DFT results

TlBiPo2 (R-3m), at 300 K by r2SCAN+rVV10 => frequency below which heat is carried (50%) 28 cm-1, frequency below which heat is carried (90%) 66 cm-1
orthorhombic Ca2MnO3 (Immm) by r2SCAN+U => rms displacement at 298 K (O, a) 0.080 Å, rms displacement at 298 K (O, b) 0.090 Å, rms displacement at 298 K (O, c) 0.078 Å
ullmannite-type PdSbS by DFT (r2SCAN) => resistivity at 300 K 47.0 μΩ cm
tetragonal Ca4SbAsO (I4mm) by DFT (r2SCAN) => elastic constant (C11) 118 GPa, elastic constant (C12) 28.0 GPa, elastic constant (C13) 27.6 GPa, elastic constant (C33) 88.7 GPa, elastic constant (C44) 36.3 GPa, elastic constant (C66) 43.9 GPa